Computed values

Task: estimate the HSE06 result for W2Ir9Pd (P4/mmm).
Answer: density of states within about 0.4 eV of the Fermi level 0.440 states/eV per atom

Q: What does vdW-DF-cx give for Ge substituting for Al in Ca$_{5}$Ag$_{2}$Al (Fmmm, no. 69) (1 out of 4)?
A: The density of states within about 0.4 eV of the Fermi level is 0.682 states/eV per atom.

Q: What does r2SCAN give for the (010) surface of Sb3Te2Se2 (C2/m) (10.7 Å film)?
A: The mean distance to the nearest neighbour is 2.723 Å, the distance between the film's outermost nuclei is 8.582 Å and the shortest distance between two atoms is 2.543 Å.

Task: estimate the HSE06 result for the (110) face of TiV$_{2}$Mo (Fm-3m, no. 225) (6.5 Å thick).
Answer: work function 4.66 eV

Q: What does HISS give for the (110) face of LiTaIrAl (F-43m, no. 216) (10.8 Å thick)?
A: The theoretical band gap is 0.00 eV.

Task: estimate the PBEsol result for the (100) face of TiMnSb (P4/nmm, no. 129) (10.2 Å thick) (remark: doubtful).
Answer: density of states within about 0.2 eV of the Fermi level 0.725 states/eV per atom, spin polarisation near the Fermi level -18.85 % and largest spin moment on one atom 1.557 μB

Q: What does vdW-DF3-opt1 give for the (100) face of BaBiS$_{2}$F (P4/nmm, no. 129) (6.3 Å thick)?
A: The ionization potential is 4.44 eV.

Task: estimate the PBEsol result for a neutral vacancy on the O sublattice in MgMnTeO$_{6}$ (P312, no. 149) (pure-element reservoirs, 27-atom supercell) (remark: not the ground state).
Answer: formation energy 2.82 eV